First-principles data

Task: estimate the EAM (force field) result for WMoCo6 [P-6m2] (+1% biaxial strain in the (0001) plane).
Answer: energy difference ΔE with respect to the unstrained lattice 2.605 meV/atom and average in-plane normal stress (+ tensile, − compressive) 3.335 GPa

Task: estimate the PBE+D3(BJ) result for ordered In0.75Ga0.25Te0.25Se0.75 [P3m1] (+1% uniaxial strain along [11-20]).
Answer: energy difference ΔE with respect to the unstrained lattice 0.446 meV/atom and uniaxial tensile stress (negative in compression) 0.554 GPa

Task: estimate the SevenNet-0 (machine-learned potential) result for an atomically thin sheet of TaWS2Se2 (+1% biaxial strain in its plane).
Answer: energy difference ΔE with respect to the unstrained lattice 2.439 meV/atom and mean in-plane 2D stress (positive = tensile) 1.188 N/m

Task: estimate the MACE-MPA-0 (machine-learned potential) result for CoMnP [P-62m] (-0.75% uniaxial strain along [1-100]).
Answer: energy difference ΔE with respect to the unstrained lattice 0.456 meV/atom and uniaxial tensile stress (negative in compression) -1.747 GPa

Task: estimate the PBE result for HfSiO4 [F-43m] (+2% biaxial strain in the (001) plane).
Answer: energy difference ΔE with respect to the unstrained lattice 4.141 meV/atom and average in-plane normal stress (+ tensile, − compressive) 1.504 GPa

Q: What does r2SCAN give for YScIn2N4 [R-3m] (-4.5% uniaxial strain along [11-20])?
A: The energy difference ΔE with respect to the unstrained lattice is 26.47 meV/atom and the uniaxial tensile stress (negative in compression) is -15.32 GPa.

Q: What does GFN1-xTB (tight binding) give for NbTi3O8 [C2/m] (-2.4% biaxial strain in the (100) plane)?
A: The energy difference ΔE with respect to the unstrained lattice is 7.492 meV/atom and the average in-plane normal stress (+ tensile, − compressive) is -5.587 GPa.

Task: estimate the Stillinger-Weber (force field) result for ordered ZnS0.5Te0.5 [P-4m2] (-2.25% biaxial strain in the (110) plane).
Answer: energy difference ΔE with respect to the unstrained lattice 7.964 meV/atom and average in-plane normal stress (+ tensile, − compressive) -2.385 GPa

Task: estimate the BLYP result for YSc2N3 [I4/mmm] (+2.4% biaxial strain in the (001) plane, other dimensions held).
Answer: energy difference ΔE with respect to the unstrained lattice 16.71 meV/atom and average in-plane normal stress (+ tensile, − compressive) 8.328 GPa

Task: estimate the PET-OMAD-S+D3(BJ) (machine-learned potential) result for spinel TiS2 (+1.5% biaxial strain in the (001) plane).
Answer: energy difference ΔE with respect to the unstrained lattice 1.933 meV/atom and average in-plane normal stress (+ tensile, − compressive) 1.111 GPa

Task: estimate the PBE+D4 result for Ga2AlAs3 [Imm2] (+2% uniaxial strain along [010]).
Answer: energy difference ΔE with respect to the unstrained lattice 2.993 meV/atom and uniaxial tensile stress (negative in compression) 2.087 GPa

Task: estimate the PBE result for Ba2TiSnO6 [P4/mmm] (+2.4% uniaxial strain along [001]).
Answer: energy difference ΔE with respect to the unstrained lattice 4.644 meV/atom and uniaxial tensile stress (negative in compression) 4.572 GPa